Calculated properties

| crystal | space group | functional | remark | result | measured |
|---|---|---|---|---|---|
| Ba₅Tl₂I₂ (barium thallium iodide) | Cmce | HSE06 | - | calculated least direct gap 0.25 eV | - |
| NbBO4 | I-4 | HSE06 | - | calculated least direct gap 6.21 eV | - |
| BaRh₂Ge₄S₆ | Pbca | HSEsol | - | calculated least direct gap 2.15 eV; calculated band gap with spin-orbit coupling 2.15 eV; density 5.49 g/cm³; energy above competing phases 9 meV/atom | BaRh2Ge4S6 (orthorhombic): density = 5.36 g/cm³ (calculated from X-ray cell) |
| PaMoO₅ (protactinium molybdenum oxide) | C2/c | HSE06 | - | calculated least direct gap 1.32 eV | - |
| cristobalite-type boron arsenate | - | HSE06 | - | calculated least direct gap 7.42 eV; calculated band gap with spin-orbit coupling 6.96 eV; density 3.56 g/cm³; energy above competing phases -73 meV/atom | density = 3.64 g/cm³ (tetragonal, 298 K) |
| PtAsS | Pbcn | HSE06+D3 | - | calculated least direct gap 2.27 eV; calculated band gap with spin-orbit coupling 2.00 eV; density 8.75 g/cm³; energy above competing phases 93 meV/atom | - |
| Ag2HfTeO6 | R3 | HSE06 | - | calculated least direct gap 2.40 eV | - |
| Tl₂WO₄ (thallous tungstate) | C2 | HSE06 | - | calculated least direct gap 4.51 eV; calculated band gap with spin-orbit coupling 4.07 eV | - |
| chalcopyrite lithium aluminum ditelluride | - | HSE06 | - | calculated least direct gap 3.12 eV; calculated band gap with spin-orbit coupling 2.88 eV; density 4.00 g/cm³; energy above competing phases -54 meV/atom | - |
| CuGa₂SbTe₂ | I4̄m2 | HSE06 | - | calculated least direct gap 0.59 eV; calculated band gap with spin-orbit coupling 0.35 eV | - |
| Ho₄Zr₃O₁₂ (holmium zirconium oxide) | P1̄ | HSE06 | 4f levels left out | calculated least direct gap 6.01 eV | - |
| Ag₂In₂Se₃S | C2 | HSE06 | - | calculated least direct gap 1.17 eV | - |